DFT results

*C2H2 → *CHC + *H on the Hf/N-terminated HfN(100) facet was studied in r²SCAN+rVV10//rev-vdW-DF2 (remark: not checked against measurements; the program warned about an electronic state), where its reaction energy at infinite separation of the adsorbed species equals -0.08 eV. An O atom (neighbours Ga at 2.00 Å (which has 5 O), Ga at 2.02 Å (4 O), In at 2.25 Å (4 O), In at 2.27 Å (3 O); 3.01 Å from the defect) at an O vacancy holding one H (charge 0; as H on metal; the missing O was bonded to 2 In and 2 Zn; nearest metals In at 1.8 Å, In at 2.2 Å, Zn at 2.3 Å, Zn at 2.5 Å and Ga at 4.0 Å) in a-InGaZnO4 at a low density of 5.24 g/cm³ was studied in HSE06 on r²SCAN geometries (remark: not checked against measurements; a learned potential made the glass; this form is never the stable one in HSE06), where its Fermi contact coupling A_iso of ¹⁷O equals -146 MHz, its oxygen-17 principal hyperfine parameter A of smallest magnitude equals -127 MHz, its oxygen-17 principal hyperfine parameter A of intermediate magnitude equals -128 MHz and its principal ¹⁷O hyperfine coupling constant of largest magnitude equals -183 MHz. Within HSE06 ΔSCF, an O atom (bonded to 3 Al at 1.75 to 2.04 Å; 3.5 Å from the defect's centre; 3.3 Å into the amorphous Al2O3 from the interface) at interstitial H (charge -1; 2.0 Å into the amorphous Al2O3 from the interface) in a stack of amorphous ZrO2 on amorphous Al2O3 (remark: atoms' shifts narrowly missed their lab check; one small model of the interface; includes a wider rearrangement of the stack) is found to have a ΔE_B(O 1s) relative to the same atom in the defect-free system of -0.27 eV. Within r²SCAN+rVV10, pyridine adsorbed on amorphous Ta2O5 with 4.7 OH/nm² (1.27 nm² periodic slab model) (remark: one patch of a glass that a learned potential made; the slab has a lower form) is found to have a shortest distance from the molecule's N to the surface's Ta of 2.38 angstrom and a q_Bader of the adsorbed molecule of 0.11 e. gaseous InMeF(dmp)⁺ (doublet, cation of: (3-dimethylaminopropyl)fluoro(methyl)indium) was studied in ωB97X-D3(BJ), where its Hirshfeld N_α − N_β for the F atom equals 0.02 and its Hirshfeld spin population on the 3-dimethylaminopropyl ligand equals 0.81. CCHCHCCC(ads) → CCHCHC(ads) + C2(ads) on mixed-terminated (Al/Ir) IrAl(110) was studied in r²SCAN+rVV10//rev-vdW-DF2 (remark: not checked against measurements), where its reaction energy at infinite separation of the adsorbed species equals 0.07 eV. A Zn atom (bonded to 5 O at 1.96 to 2.19 Å) in amorphous oxide with a metal composition of In:Ga:Zn = 1:3:6 (quenched structure 4, no defects) was studied in LAK on r²SCAN geometries (remark: such values missed their lab check; a learned potential made the glass), where its ⁶⁷Zn quadrupolar coupling constant C_Q equals 22.1 MHz. Within r²SCAN-D4//ωB97X-D3(BJ), the gas-phase dissociative electron attachment e⁻ + AlH(NMe2) → Al(NMe2) + H⁻ (remark: not checked against measurements) is found to have a thermochemical threshold at 0 K of 1.31 eV. Si(111) terminated with 1 ML H (one per top Si atom) and loaded with 5.2 HF/nm² (in-plane supercell area: 1.15 nm2) was studied in HSE06//r²SCAN+rVV10 (remark: a rebuilt layer, which a real surface needn't reach; r2SCAN+rVV10 missed its lab check on level shifts), where its ΔV_vac relative to the unmodified surface, referenced to the bulk-like potential in the slab interior equals 0.87 eV. Hydrogen substituting for nitrogen in c-BN (q = +1, S = 1/2, n_def = 1 × 10²⁰ cm⁻³, no scattering by free electrons or holes) was studied in r²SCAN + T-matrix and Boltzmann transport (remark: this method missed its lab check on dopants that give free carriers; the defect's scattering is probably a little low; leaves out scattering by the defect's spin or reorientation), where its average inverse relaxation time for phonon-defect scattering at 3 THz (force-constant change ΔK only) equals 2.0 ns⁻¹, its average inverse relaxation time for phonon-defect scattering at 4 THz (force-constant change ΔK only) equals 13 ns⁻¹, its average inverse relaxation time for phonon-defect scattering at 6 THz (force-constant change ΔK only) equals 370 ns⁻¹, its average inverse relaxation time for phonon-defect scattering at 8 THz (force-constant change ΔK only) equals 48 ns⁻¹, its average inverse relaxation time for phonon-defect scattering at 12 THz (force-constant change ΔK only) equals 230 ns⁻¹ and its average inverse relaxation time for phonon-defect scattering at 16 THz (force-constant change ΔK only) equals 150 ns⁻¹. hexagonal Laves phase LuOs2 was studied in r²SCAN with spin–orbit coupling + Boltzmann transport (remark: the same calculation in r2SCAN missed its lab check; the mean free path is too short for Boltzmann transport to be reliable), where its a-axis electron mean free path at 295 K, ρλ/ρ_ph equals 1.19 nm, its EMFP at 295 K, ∥ c (ρλ product / phonon-limited resistivity) equals 1.10 nm, its a-axis electron mean free path at 295 K (current-weighted average) equals 1.38 nm and its current-weighted electron MFP along c at 295 K equals 1.20 nm. gaseous Cr(CO)3 (name: tricarbonylchromium) was studied in PBE0-D3(BJ)//ωB97X-D3(BJ) (remark: not checked against measurements; a ground state's spin is unsure), where its electron affinity (vertical) equals 1.24 eV, its adiabatic electron affinity (EA_a) equals 1.39 eV and its anion VDE equals 1.49 eV. Zr2SbP (P63/mmc) (r2SCAN structure) was studied in HSE06 + Boltzmann transport with a constant relaxation time (remark: the same calculation in r2SCAN missed its lab check on Hall coefficients for a constant mean free path), where its ordinary R_H at 295 K (H ∥ a, low-field limit, negative if electron-like) equals -11.7 ×10⁻¹⁰ m³/C, its ordinary Hall coefficient R_0 in the low-field limit (T = 295 K, H ∥ c, negative for electrons) equals -7.32 ×10⁻¹⁰ m³/C and its directionally averaged low-field Hall coefficient R_0 at T = 295 K equals -10.2 ×10⁻¹⁰ m³/C. the gas-phase dissociation InMe(CF3)⁺ → InMe⁺ + CF3 was studied in ωB97M-V//ωB97X-D3(BJ) (remark: not checked against measurements), where its 0 K dissociation energy equals 1.88 eV. Phosphorus substituting for hafnium in hafnium zirconium oxide HfZrO4 (P21) (atomically ordered alloy) was studied in hybrid DFT (HSE06) (remark: this method missed its lab check), where its upper limit of the stable charge-state range equals 1 e and its lowest value of q among the stable charge states equals -1 e. Within r²SCAN+rVV10//rev-vdW-DF2, CH3CH(CH2)CH3 adlayer on Al-terminated Al3Ti(110) (periodic surface cell of 1.4 square nanometres) (remark: not checked against measurements) is found to have a mean formation energy per adsorbate at 0.7 per nm², against CH4(g) and H2(g) of 2.63 eV, a mean formation energy per adsorbate at 2.9 per nm², against CH4(g) and H2(g) of 2.51 eV, a mean formation energy per adsorbate at 3.6 per nm², against CH4(g) and H2(g) of 2.52 eV, a mean formation energy per adsorbate at 4.3 per nm², against CH4(g) and H2(g) of 2.51 eV, a mean formation energy per adsorbate at 5.0 per nm², against CH4(g) and H2(g) of 2.77 eV and a mean formation energy per adsorbate at 5.7 per nm², against CH4(g) and H2(g) of 3.08 eV.